formula & space group & system & theory & result \\
\hline
In8As7Sb & P-4m2 & +2.4% (001) biaxial strain & GAM & volume 32.7 Å³/atom \\
Nb8Cd & I4/mmm & - & vdW-DF2 & density of states within about 0.2 eV of the Fermi level 1.181 states/eV per atom \\
NbGe & Immm & - & LDA & density of states within about 0.2 eV of the Fermi level 0.304 states/eV per atom; mean Fermi velocity 3.269 10⁵ m/s \\
AgHf2N3 & P-3m1 & same cell size and shape as NaHf2N3 & PET-OMAD-S+D3(BJ) (machine-learned potential) & elastic constant C11 374.3 GPa; elastic constant C12 161.8 GPa; elastic constant C13 110.1 GPa; elastic constant C33 237.3 GPa; elastic constant C44 -68.66 GPa \\
MgHg2Zn3S6 & Pmm2 & under 2 GPa pressure & HSE06 & lattice constant a 3.927 Å; lattice constant b 3.931 Å; lattice constant c 16.84 Å; density 5.201 g/cm³; mean distance to the nearest neighbour 2.385 Å; mean distance from the S site to its 4 nearest neighbours 2.417 Å \\
CN & Pnnm & - & PBEsol & hole mass (harmonic mean over directions) 0.631 m_e \\
Ca2Si3O8 & C2/m & +0.5% (001) biaxial strain & PBEsol & onset of strong absorption (10 per μm) 6.175 eV; reflectance at 589 nm 9.141 %; refractive index at 589 nm 1.867; extinction coefficient at 589 nm 0.000; refractive index at 193 nm 2.216; extinction coefficient at 193 nm 0.181 \\
Ir3Ni & R-3m & - & r2SCAN & net moment 0.16 μB/atom \\